hexagonal Pt2Si3 (space group P6_3/mmc), substitutional arsenic on the silicon site (As_Si) (6-fold site), 1 in 24 by PET-OMAD-S (machine-learned potential) -> energy of substitution 0.40 eV
manganese aluminum boride MAB phase (space group Cmmm), substitutional palladium on the manganese site (Pd_Mn), 1 in 10 by MACE-MPA-0 (machine-learned potential) -> energy of substitution 1.78 eV
TaNbAsP (space group P1), Hf substituting for Nb (next to 2 As and 4 P), 1 in 12 by GGA-PBEsol -> energy of substitution -0.32 eV
ZnSiSb2 (space group I-42d), Se substituting for Sb, 1 in 32 by PET-MAD-S 1.6 (machine-learned potential) -> energy of substitution -0.07 eV
orthorhombic AgCNS (space group Pnnm), substitutional cadmium on the silver site (Cd_Ag), 1 in 8 by DFT-LDA (remark: doubtful: it includes the strain energy of another functional's geometry) -> energy of substitution 1.04 eV
scheelite-type BaMoO4 (space group I41/a), Lu substituting for Mo, 1 in 4 by r²SCAN -> energy of substitution 4.98 eV
Zr3W3Al2C4 (space group P3m1), Ti substituting for Zr (site 2 of 3), 1 in 12 by SevenNet-0 (machine-learned potential) -> energy of substitution -0.21 eV
tetragonal Hf4ZrCN4 (space group I4mm), substitutional oxygen on the nitrogen site (O_N) (site 1 of 4), 1 in 20 by SevenNet-0 (machine-learned potential) -> energy of substitution -1.15 eV
L12 NbRu3 (space group Pm-3m), substitutional chromium on the niobium site (Cr_Nb), 1 in 8 by r²SCAN (remark: doubtful) -> energy of substitution 1.41 eV
Ag4TiTe4 (space group I-42m), Bi substituting for Ti, 1 in 4 by GGA-PBEsol -> energy of substitution 2.82 eV
orthorhombic ZnAlNO (space group Pmc2_1), substitutional arsenic on the oxygen site (As_O), 1 in 8 by BEEF-vdW (remark: doubtful: it includes the strain energy of another functional's geometry) -> energy of substitution 7.12 eV
monoclinic In3Ga4P3As4 (space group Cm), substitutional selenium on the phosphorus site (Se_P) (site 2 of 3), 1 in 9 by r²SCAN (remark: doubtful) -> energy of substitution 0.17 eV
cubic InGa2 (space group Fd-3m), substitutional lead on the indium site (Pb_In), 1 in 8 by HSE -> energy of substitution 0.03 eV
orthorhombic TaB (tantalum monoboride) (space group Cmcm), substitutional vanadium on the tantalum site, 1 in 14 by r²SCAN+SOC (remark: doubtful: it includes the strain energy of another functional's geometry) -> energy of substitution 0.29 eV
tetragonal La2Rh3ZnSi4 (space group P-4m2), substitutional gold on the rhodium site (Au_Rh) (5-fold site), 1 in 12 by GGA-PBEsol -> energy of substitution 0.57 eV
triclinic Na2Ge3P3 (space group P-1), substitutional barium on the sodium site (Ba_Na) (12-fold site), 1 in 8 by DFT-LDA (remark: doubtful: it includes the strain energy of another functional's geometry) -> energy of substitution -0.63 eV
cubic ScZrRh2 (space group Fm-3m), substitutional hafnium on the zirconium site (Hf_Zr), 1 in 8 by HSE -> energy of substitution -0.16 eV
CuAu-ordered CuAlSe2 (space group P-4m2), Ni substituting for Cu, 1 in 8 by HSE06+D3(BJ) (remark: doubtful: it includes the strain energy of another functional's geometry) -> energy of substitution -0.17 eV
AuIn (space group P63/mmc), Hg substituting for In, 1 in 16 by HSE -> energy of substitution 0.54 eV
CsKSb3 (space group Fmmm), Rb substituting for K, 1 in 6 by OFR2 (remark: doubtful: it includes the strain energy of another functional's geometry) -> energy of substitution -0.03 eV
cubic AuInSn (space group F-43m), substitutional gallium on the indium site (Ga_In), 1 in 8 by HSE -> energy of substitution 0.14 eV
T′-lanthanum cuprate (space group I4/mmm), substitutional potassium on the lanthanum site (K_La), 1 in 10 by MACE-MPA-0 (machine-learned potential) -> energy of substitution 7.82 eV
tetragonal Rb3MgH5 (space group I4/mcm), substitutional bismuth on the magnesium site (Bi_Mg), 1 in 4 by GGA-PBEsol -> energy of substitution 2.69 eV
Ga4P3As (space group R3m), Cd substituting for Ga (site 6 of 8), 1 in 24 by HSE -> energy of substitution 1.82 eV
trigonal In3AlN3As (space group P3m1), substitutional sulfur on the arsenic site (S_As), 1 in 4 by GGA-PBEsol -> energy of substitution -1.55 eV
Ti4Mo2Si5 (space group C2/c), Sb substituting for Si (next to 4 Mo, 3 Si and 3 Ti), 1 in 20 by PET-OMat-S (machine-learned potential) -> energy of substitution 1.82 eV
monoclinic Ga8PAs7 (space group Cm), substitutional silicon on the gallium site (Si_Ga) (site 2 of 8), 1 in 16 by N12 (remark: doubtful) -> energy of substitution 1.29 eV
tetragonal Y5Al3C4 (space group P4/mbm), substitutional silicon on the carbon site (Si_C) (next to 1 Al), 1 in 16 by GGA-PBEsol -> energy of substitution 1.66 eV
orthorhombic Ba5SbP2 (space group Fmmm), substitutional arsenic on the phosphorus site (As_P), 1 in 8 by r²SCAN -> energy of substitution -0.20 eV
tetragonal Sr5Ge3 (space group I4/mcm), substitutional gallium on the germanium site (Ga_Ge) (8-fold site), 1 in 12 by rev-vdW-DF2 (remark: doubtful: it includes the strain energy of another functional's geometry) -> energy of substitution 0.79 eV
A15 Mo3Sn (space group Pm-3n), Bi substituting for Sn, 1 in 8 by HSE -> energy of substitution 1.73 eV
A15 triniobium aluminide, substitutional arsenic on the niobium site (As_Nb), 1 in 24 by GGA-PBEsol -> energy of substitution -0.63 eV